DFT results

formula; space group; system; lab value; method; remark; electron effective mass [electron masses]
Cs2PbF2I4; I4/mmm; -; -; PBEsol; doubtful: the gap is so narrow that the bands may be inverted; 0.34
CsRb3S2; P-4m2; -; -; TASK; -; 0.42
SiH4; I-43m; -2.4% biaxial strain in the (111) plane, other dimensions held; -; optPBE-vdW; doubtful; 0.90
Cs3KRb2O6; Imm2; -; -; PBEsol; -; 0.60
Sb4SSe3Te2; R3m; -3% biaxial strain in the (0001) plane, other dimensions held; -; TASK; doubtful; 0.26
orthorhombic C₇BrF₄N; Pna2₁, orthorhombic; at 1 GPa; -; r²SCAN+D3(BJ); -; 3.05
cubic GeHfO₃; Pm-3m, cubic; at 9 GPa; -; TASK; -; 0.31
tetragonal perovskite NbKO₃; -; -2% biaxial strain in the (110) plane; -; PBEsol; -; 0.38
trigonal Rb₃ClBr₂; P-3m1, trigonal; -; -; r2SCAN; -; 0.40
Al5Ga2P6As; R3m; at 4 GPa; -; r2SCAN; -; 0.33
B8 BaO; -; -3% biaxial strain in the (10-10) plane; unstrained BaO (phase not stated): electron mass 0.86 m_e (500 to 700 K, polaron, Hall mobility); AM05; -; 0.53
γ-N; -; at 1 GPa; -; rVV10; -; 1.09
triclinic ICl₃; P-1, triclinic; -; -; HSE06+D3; -; 0.71
orthorhombic MoW₃O₁₂; Pmmm, orthorhombic; +1.6% biaxial strain in the (010) plane, other dimensions held; -; PBEsol; doubtful: the gap is so narrow that the bands may be inverted; 0.22
ScSb₃Se₄Te₂; -; 2D slab, +1% uniaxial strain in its plane, at right angles to a shortest lattice vector; -; LDA; -; 0.18
hexagonal Y₂O₃; P-3m1, trigonal; -2.4% uniaxial strain along [1-100]; -; TM; -; 0.80